Simulation summary

We ran BEEF-vdW on rev-vdW-DF2 geometries on an ordered monolayer of the amine C10H6F17N (R-NH2 → RNH2*, R = 1H,1H,2H,2H-perfluorodecyl) on (110) face of bare copper (1-molecule cell, 2.79 molecules/nm²) (remark: not checked against measurements) and found that its work function of the uncoated surface is 4.65 eV.

When the recoil ejection of Al from the surface of (110) surface of NiAl, initially bare, with 4.3 chlorine atoms added per square nanometer (kick along the outward normal to the Al atom, which has 6 Al-Ni, 4 Al-Al and 1 Al-Cl bonds to the surface and lies 1.92 Å below the highest atom, 0.92 nm² cell at 0 K, one trajectory after a recoil of 9.264 eV) is calculated with r2SCAN molecular dynamics, the force pulling the Al back (at 62.24 fs) is 0.89 eV/Å, the force pulling the Al back (at 75.4 fs) is 0.83 eV/Å, the force pulling the Al back (at 89.4 fs) is 0.72 eV/Å, the force pulling the Al back (at 104.1 fs) is 0.50 eV/Å, the force pulling the Al back (at 121.49 fs) is 0.36 eV/Å and the force pulling the Al back (at 141.69 fs) is 0.20 eV/Å.

When the gas-phase reaction of Sc(N(CH₃)₂)3 with CH₃OH to form Sc(N(CH₃)₂)2(CH₃O) and HN(CH₃)₂ is calculated with collision theory for hard spheres 5 Å across (remark: not checked against measurements; no saddle was found, and the real rate may be far lower), the log10 of an upper bound on the rate constant in cm³ molecule⁻¹ s⁻¹ (100 °C, high-pressure limit) is -9.4, the log10 of an upper bound on the rate constant in cm³ molecule⁻¹ s⁻¹ (200 °C, high-pressure limit) is -9.3, the log10 of an upper bound on the rate constant in cm³ molecule⁻¹ s⁻¹ (300 °C, high-pressure limit) is -9.3 and the log10 of an upper bound on the rate constant in cm³ molecule⁻¹ s⁻¹ (400 °C, high-pressure limit) is -9.2.

When a surface N atom (bonded to 3 Si; 2.0 Å below the adsorbate-free surface's top heavy atom; one of 3 alike) beside intact adsorbed EtOH on bare (101̄0) face of beta-Si₃N₄ (at a coverage of 0.76/nm²) is calculated with r2SCAN on r2SCAN+rVV10 geometries (remark: a bond of the surface opens), the Bader charge of N (ground state) is -2.32 e, the Bader charge of N (with the core hole, counting its charge) is -1.75 e and the range of the initial-state N 1s shifts over the like atoms (highest less lowest) is 0.32 eV.

We ran r2SCAN with HSE06 band edges on a Bi-for-Al substitution in YAl₃N₄ in Cm (ordered alloy, substitution at a 2a site surrounded by 4 nitrogen atoms on average 1.96 Å away, grown to best favour this substitution, with bismuth and aluminum chemical potentials of 0 and -2.23 eV referenced to the pure elements) (remark: the host itself is unstable; the chemical potentials are unsure; not checked against measurements) and found that its formation energy with Fermi level in mid gap is 2.81 eV.

We ran HSE06-D3(BJ)//r2SCAN+rVV10 with a CCSD(T) cluster correction on the reaction Cl* + H* → HCl(g) (recombinative desorption) at the two atoms of the upper terrace's last dimer (Si-Cl and Ge-H) on otherwise H-covered Si(001)-2×1 with rebonded SB steps (4.73 nm² cell) (remark: not checked against measurements) and found that its reaction energy (to the separated products) is 2.58 eV, its reaction energy (to the adsorbed products, before desorption) is 2.40 eV and its desorption energy of the gaseous product is 0.18 eV.

When an O atom (bonded to 3 In and 1 Ga; 3.87 Å from the defect) at an O vacancy (charge 0; the missing O was bonded to 3 In; nearest metals In at 1.6 Å, In at 1.9 Å, In at 2.3 Å, In at 3.3 Å and In at 3.5 Å) in amorphous indium-gallium oxide (2:1 In:Ga) is calculated with r2SCAN (remark: not checked against measurements; a learned potential made the glass; with the core hole its sign may differ), the initial-state O 1s binding-energy shift (relative to its element's mean in the defect-free film) is 0.17 eV and the initial-state O 1s binding-energy shift (relative to the same atom without the defect) is 0.15 eV.

When the Mg-B pair (MgB–BN) in h-BN in P6₃/mmc, No. 194 (at the measured lattice, charge 0, spin 1/2, about C1 symmetry, nucleus: N with 3 B at 1.42 to 1.47 Å, 2.72 Å from the atom with the most spin) is calculated with HSE06, the isotropic ¹⁴N hyperfine coupling a is 0.95 MHz, the axial ¹⁴N hyperfine coupling b (A∥ = a + 2b) is 1.74 MHz, the quadrupole coupling eQVzz/h of ¹⁴N is 0.51 MHz, the field-gradient asymmetry η is 0.55, the net spin on the atom (in its Voronoi cell) is 0.031 electrons and the net s spin on the atom (in its PAW sphere) is 0.001 electrons.

When an In atom (neighbours O at 1.99, 2.07 and 2.10 Å; nearest metal In at 2.99 Å; 2.8 Å from the defect) at an O vacancy holding one H (charge 0; as H on metal; the missing O was bonded to 3 In; nearest metals In at 2.1 Å, In at 2.2 Å, In at 2.8 Å, In at 2.9 Å and In at 3.5 Å) in amorphous indium-zinc oxide (2:1 In:Zn) is calculated with LAK on r2SCAN geometries (remark: not checked against measurements; a learned potential made the glass; the structure isn't a minimum in HSE06; the isotropic part lacks core polarization; this form is never the stable one in HSE06), the isotropic ¹¹⁵In hyperfine coupling is 1685 MHz, the principal ¹¹⁵In hyperfine value (smallest in size) is 1610 MHz, the principal ¹¹⁵In hyperfine value (middle in size) is 1614 MHz and the principal ¹¹⁵In hyperfine value (largest in size) is 1831 MHz.

When the ligand transfer F* + HCOOH → HCOO* + HF, which hands HCOO to a top Hf atom (originally bonded to 6 F) on amorphous HfF₄ (1.39 nm² slab cell) is calculated with ωB97M-V//r2SCAN+rVV10 (remark: r2SCAN+rVV10 missed its lab check on barriers; a lower path may exist; one site of one small amorphous model), the activation barrier (from the adsorbed state) is 1.95 eV, the transition-state energy (relative to the separated reactants) is 0.34 eV and the reverse barrier (from an intermediate) is 0.91 eV.

We ran B3LYP-D4/C-PCM on the Si–N bond-breaking reaction between OH⁻ and a cluster mimicking silicon nitride (SiF₃-NHSiH₃) under aqueous conditions (1 extra explicit H2O, 1 M etchant, associative mechanism) (remark: this method missed its lab check; with so few waters the barrier may be far off; ωB97M-V's Si-N barriers are far below those from measured etch rates) and found that its Gibbs energy rise at 25 °C (between the two points that set ωB97M-V's barrier) is 72.3 kJ/mol.

When the reaction O-H* + Hf(NMe2)4 → O-Hf(NMe2)3* + HNMe2 (first ligand exchange) on hydroxylated rutile SnO₂ (110) surface with terminal and bridging OH densities of 4.7 and 4.7 nm⁻² respectively (in-plane supercell area 1.29 nm²) is calculated with r2SCAN+rVV10 (remark: charge probably enters the slab's conduction band, so it's sensitive to the k-mesh and method; sensitive to the slab's thickness), the length of the new Hf-O bond in the product is 2.23 Å.

We ran PBEsol on HSE06 geometries on the N-Hf pair (NO–HfY) in C-type Y₂O₃ (charge -1, spin 1/2, on the Y site with 6 O at a mean 2.28 Å, about C1 symmetry, nucleus: Y with 6 O at 2.24 to 2.36 Å, 3.8 Å from the atom with the most spin) (remark: hardly checked against measurements for such a metal; the orbital term is left out, and may be large; the isotropic part lacks core polarization) and found that its isotropic ⁸⁹Y hyperfine coupling a is -29.1 MHz and its axial ⁸⁹Y hyperfine coupling b (A∥ = a + 2b) is -2.79 MHz.

We ran ωB97M-V//r2SCAN+rVV10 on C₂H₆ on the GaN(0001) surface with 3/4 ML OH and 1/4 ML H₂O on the top Ga atoms (undissociated, 0.95 molecules/nm²) (remark: not checked against measurements; the slab has an unscreened polarization field; the surface is metastable, as it has a lower form) and found that its adsorption energy (negative if bound) is -0.23 eV.

We ran RPBE on r2SCAN geometries on Ge migration by the vacancy mechanism in V2N in P-31m (on V's site, paired with a vacancy of V, rich limits set by the pure elements or spontaneous vacancies, ignoring other compounds) (remark: the same calculation in r2SCAN missed its lab check; diffusion in real samples may be far faster) and found that its activation energy of diffusion with equilibrium vacancies (V-rich) is 4.62 eV and its activation energy of diffusion with equilibrium vacancies (N-rich) is 3.35 eV.

We ran HISS on an O vacancy near the interface of Al2O3 on As-terminated In0.5Ga0.5As(001) (3.0 Å into the amorphous Al2O3 from interface 2, the lower As-terminated (001) face of In0.5Ga0.5As against Al2O3, at a site bonded to 3 Al) (remark: one site in one model; shallow levels aren't counted; includes a wider rearrangement of the stack) and found that its stable charge across the gap of In0.5Ga0.5As is 0.00 e.